Computed values

When Zn3CdS4 (P63mc) is calculated with r2SCAN+D3(BJ)-ATM, the mixing energy relative to CdS and ZnS in the P63mc structure is 10.55 meV/atom.